## gas-phase dissociative ionization e⁻ + AlCl3(SMe2) → AlCl3⁺ + Me2S + 2 e⁻
r²SCAN-D4//ωB97X-D3(BJ) results
remark: not checked against measurements
thermochemical threshold at 0 K: 12.42 eV

## the gas-phase dissociative electron attachment e⁻ + Al(CH2Ph)Cl2 → AlCl2⁻ + CH2Ph
B2GP-PLYP-D3(BJ)//ωB97X-D3(BJ) results
remark: not checked against measurements; spin-contaminated
thermochemical threshold at 0 K: 0.88 eV

## gas-phase EI fragmentation BiF$_{3}$ + e⁻ → [BiF$_{2}$]⁺ + F + 2e⁻
CCSD(T)//ωB97X-D3(BJ) results
remark: not checked against measurements
thermochemical threshold at 0 K: 13.08 eV

## the gas-phase ion-pair formation e⁻ + MoMeCl4 → MoCl4⁻ + CH3⁺ + e⁻
PBE0-D3(BJ)//ωB97X-D3(BJ) results
remark: not checked against measurements
thermochemical threshold at 0 K: 8.26 eV

## process e⁻ + SiH(SiH$_{3}$)$_{2}$ → SiH$_{3}$SiH + SiH$_{3}$⁻ (dissociative attachment, gas phase)
B2GP-PLYP-D3(BJ)//ωB97X-D3(BJ) results
remark: not checked against measurements
thermochemical threshold at 0 K: 1.38 eV

## the gas-phase dissociative ionization e⁻ + Ru(allyl)I(CO)3 → Ru(allyl)I(CO)2 + CO⁺ + 2 e⁻
PBE0-D3(BJ)//ωB97X-D3(BJ) results
remark: not checked against measurements
thermochemical threshold at 0 K: 15.48 eV

## gas-phase dissociative electron attachment e⁻ + MeNH2 → NHMe + H⁻, parent molecule: methylamine
B2GP-PLYP-D3(BJ)//ωB97X-D3(BJ) results
remark: not checked against measurements
thermochemical threshold at 0 K: 3.61 eV

## the gas-phase dissociative electron attachment e⁻ + RhCl(CO) → Rh(CO) + Cl⁻
ωB97M-V//ωB97X-D3(BJ) results
remark: not checked against measurements; a ground state's spin is unsure
thermochemical threshold at 0 K: -0.30 eV

## electron-induced dipolar dissociation of gaseous CH$_{3}$CF=CH$_{2}$ into F⁻ and CH$_{3}$CCH$_{2}$⁺, parent molecule: 2-fluoropropene
CCSD(T)//ωB97X-D3(BJ) results
remark: not checked against measurements
thermochemical threshold at 0 K: 9.53 eV

## gas-phase dissociative ionization e⁻ + Zn(SMe)2 → Zn(SMe) + SMe⁺ + 2 e⁻
r²SCAN-D4//ωB97X-D3(BJ) results
remark: not checked against measurements
thermochemical threshold at 0 K: 12.28 eV

## gas-phase ion-pair formation e⁻ + 4-ClC6H4NH2 → C6H4Cl⁺ (SMILES Clc1cc[c]cc1) + NH2⁻ + e⁻, parent molecule: 4-chloroaniline
CCSD(T)//ωB97X-D3(BJ) results
remark: not checked against measurements
thermochemical threshold at 0 K: 12.23 eV

## gas-phase EI fragmentation GaH$_{2}$(NH$_{2}$) + e⁻ → [GaH(NH$_{2}$)]⁺ + H + 2e⁻
ωB97M-V//ωB97X-D3(BJ) results
remark: not checked against measurements
thermochemical threshold at 0 K: 10.22 eV

## gas-phase ion-pair formation e⁻ + HMe-amd → CH3NCCH3⁺ + NHMe⁻ + e⁻, parent molecule: N,N'-dimethylacetamidine
B2GP-PLYP-D3(BJ)//ωB97X-D3(BJ) results
remark: not checked against measurements
thermochemical threshold at 0 K: 8.96 eV

## dissociative ionization of gaseous GaF$_{2}$(OH) into GaF(OH) + F⁺ + 2 e⁻ by electron impact
PBE0-D3(BJ)//ωB97X-D3(BJ) results
remark: not checked against measurements
thermochemical threshold at 0 K: 22.48 eV

## process e⁻ + Sr(OH)$_{2}$ → Sr(OH) + OH⁻ (dissociative attachment, gas phase)
B2GP-PLYP-D3(BJ)//ωB97X-D3(BJ) results
remark: not checked against measurements
thermochemical threshold at 0 K: 2.67 eV

## electron-impact ion-pair formation from gas-phase WH$_{3}$ giving rearranged WH$_{2}$⁺ and H⁻
B2GP-PLYP-D3(BJ)//ωB97X-D3(BJ) results
remark: not checked against measurements
thermochemical threshold at 0 K: 10.62 eV

## gas-phase dissociative electron attachment e⁻ + (CH2SiCl2)2 → C2H3Cl4Si2⁻ (SMILES Cl[Si]1(Cl)[CH][Si](Cl)(Cl)C1) + H, parent molecule: 1,1,3,3-tetrachloro-1,3-disilacyclobutane
r²SCAN-D4//ωB97X-D3(BJ) results
remark: not checked against measurements
thermochemical threshold at 0 K: 0.94 eV

## gas-phase dissociative ionization e⁻ + Si(NMe2)2(OiPr) → Si(NMe2)(OiPr)⁺ + NMe2 + 2 e⁻
PBE0-D3(BJ)//ωB97X-D3(BJ) results
remark: not checked against measurements
thermochemical threshold at 0 K: 9.62 eV

## the gas-phase dissociative ionization e⁻ + GeHF2 → GeHF⁺ + F + 2 e⁻
PBE0-D3(BJ)//ωB97X-D3(BJ) results
remark: not checked against measurements
thermochemical threshold at 0 K: 13.48 eV

## gas-phase dissociative electron attachment e⁻ + BH2(iPr) → BH2⁻ + iPr
r²SCAN-D4//ωB97X-D3(BJ) results
remark: not checked against measurements; a ground state's spin is unsure
thermochemical threshold at 0 K: 3.33 eV

## dissociative ionization of gaseous WF$_{2}$Cl into WF$_{2}$ + Cl⁺ + 2 e⁻ by electron impact
PBE0-D3(BJ)//ωB97X-D3(BJ) results
remark: not checked against measurements; a ground state's spin is unsure
thermochemical threshold at 0 K: 17.19 eV

## gas-phase ion-pair formation e⁻ + AlH(NMe2) → AlH⁺ + NMe2⁻ + e⁻
r²SCAN-D4//ωB97X-D3(BJ) results
remark: not checked against measurements
thermochemical threshold at 0 K: 10.23 eV

## process e⁻ + IrO(OH) → IrO + OH⁻ (dissociative attachment, gas phase)
PBE0-D3(BJ)//ωB97X-D3(BJ) results
remark: not checked against measurements; a ground state's spin is unsure
thermochemical threshold at 0 K: 2.74 eV

## the gas-phase dissociative electron attachment e⁻ + nBuSH → CH3CH2CH2CHSH⁻ + H, parent molecule: 1-butanethiol
PBE0-D3(BJ)//ωB97X-D3(BJ) results
remark: not checked against measurements
thermochemical threshold at 0 K: 3.28 eV

## gas-phase dissociative ionization e⁻ + Si(O)MeF → SiMeF⁺ + O + 2 e⁻
CCSD(T)//ωB97X-D3(BJ) results
remark: not checked against measurements
thermochemical threshold at 0 K: 15.06 eV

## reaction B(SH)$_{3}$(g) + e⁻ → B(SH)$_{2}$(g) + SH⁺(g) + 2e⁻
B2GP-PLYP-D3(BJ)//ωB97X-D3(BJ) results
remark: not checked against measurements
thermochemical threshold at 0 K: 14.54 eV

## gas-phase reaction e + BiCl → Bi⁺ + Cl + 2e
B2GP-PLYP-D3(BJ)//ωB97X-D3(BJ) results
remark: not checked against measurements; an atom's spin-orbit lowering may be too small
thermochemical threshold at 0 K: 10.29 eV

## the gas-phase dissociative ionization e⁻ + SnOI → SnO⁺ + I + 2 e⁻
r²SCAN-D4//ωB97X-D3(BJ) results
remark: not checked against measurements
thermochemical threshold at 0 K: 10.57 eV

## gas-phase dissociative ionization e⁻ + Nb(O)Me3 → Nb(O)Me2 + CH3⁺ + 2 e⁻
ωB97M-V//ωB97X-D3(BJ) results
remark: not checked against measurements
thermochemical threshold at 0 K: 12.82 eV

## reaction GeF(NH$_{2}$)(g) + e⁻ → GeF(g) + NH$_{2}$⁺(g) + 2e⁻
r²SCAN-D4//ωB97X-D3(BJ) results
remark: not checked against measurements
thermochemical threshold at 0 K: 14.85 eV

## the gas-phase dissociative electron attachment e⁻ + Ir(acac)(C2H4) → Ir(C2H4) + acac⁻, acac: acetylacetonato
PBE0-D3(BJ)//ωB97X-D3(BJ) results
remark: not checked against measurements
thermochemical threshold at 0 K: 1.00 eV

## gas-phase dissociative ionization e⁻ + Hf(OMe)2 → Hf(OMe) + OCH3⁺ (rearranged) + 2 e⁻
r²SCAN-D4//ωB97X-D3(BJ) results
remark: not checked against measurements
thermochemical threshold at 0 K: 12.26 eV